- In4 Ni1 Pd2 in #166: PBEsol heat of formation -0.25 eV per atom
- Mg2 S3 Se2 Zn3 in #160: r2SCAN heat of formation -1.17 eV per atom
- Cr1 N4 Ti3 in #221: r2SCAN heat of formation -1.66 eV per atom
- Al1 B1 N1 P1 in #26: vdW-DF2 heat of formation -0.63 eV per atom
- Rb2CaClI3 in Immm: MS2 (remark: doubtful: it includes the strain energy of another functional's geometry) heat of formation -1.91 eV per atom
- Ca1 Hg2 Se5 Zn2 in #119: PBEsol heat of formation -0.65 eV per atom
- C3 Mg2 in #12: RPA@r2SCAN heat of formation 0.08 eV per atom; vs measured: C3 Mg2 (Pnnm): formation enthalpy 79.5 kJ/mol (298 K)
- Al1 C2 Cs1 O3 S3 in #1: PBEsol+D3(BJ) heat of formation -1.21 eV per atom
- Pb5 S1 Se4 in #160: optB86b-vdW (remark: doubtful: it includes the strain energy of another functional's geometry) heat of formation -0.35 eV per atom
- Hf3Pt2Au in P4/mmm: optB88-vdW (remark: doubtful: it includes the strain energy of another functional's geometry) heat of formation -0.86 eV per atom
- Cs3KMoWO8 in P3m1: r2SCAN heat of formation -2.34 eV per atom
- NbRh2 in Cmmm: HSE06 heat of formation -0.69 eV per atom
- BaCl4 in P-1: r2SCAN+D3(BJ)-ATM heat of formation -1.84 eV per atom
- KAuF6 in R-3: PBEsol heat of formation -1.55 eV per atom
- Mo1 Si2 Ti1 in #12: MS-B86bl heat of formation -0.28 eV per atom
- Be1 Li1 Sb1 in #216: RPA@r2SCAN heat of formation -0.27 eV per atom
- Ba3 Bi2 Sb2 Sr1 Zn2 in #6: r2SCAN+SOC heat of formation -0.95 eV per atom
- Al3 Ga2 N5 in #160: SG4 heat of formation -1.03 eV per atom
- CdHg2Zn3S6 in P3m1: PET-MAD-S 1.6+D3(BJ) (machine-learned potential) heat of formation -0.73 eV per atom
- Ag2 Hf1 In1 in #216: PET-OMAD-S (machine-learned potential) heat of formation -0.02 eV per atom
- Be3 O5 Zn2 in #160: PBEsol heat of formation -2.13 eV per atom
- barytocalcite BaCaC₂O₆: r2SCAN+rVV10 heat of formation -2.51 eV per atom
- YScPd2Ga2 in P-3m1: PET-OMAD-S (machine-learned potential) heat of formation -0.89 eV per atom
- ScSbSe3 in P21/m: PBEsol heat of formation -0.95 eV per atom
- FeP2 in I4/mcm: PET-OMat-S (machine-learned potential) heat of formation -0.16 eV per atom; vs measured: FeP2 (Pnnm): formation enthalpy -46 kcal/mol (298 K)
- Hg4PbSe4Te in Imm2: PBEsol heat of formation -0.17 eV per atom
- half-Heusler CuMgBi: PET-OMat-S (machine-learned potential) heat of formation -0.10 eV per atom
- Ra2MgF6 in I4/mmm: r2SCAN heat of formation -4.01 eV per atom
- Al1 Au1 Cd1 Te3 in #8: WC heat of formation -0.25 eV per atom
- C1 N2 V3 in #46: SCAN (remark: doubtful: it includes the strain energy of another functional's geometry) heat of formation -0.86 eV per atom
- Cs4 I5 Tl1 in #79: r2SCAN heat of formation -1.68 eV per atom
- Rb1 Sb1 Zn1 in #187: PET-OMat-S (machine-learned potential) heat of formation -0.37 eV per atom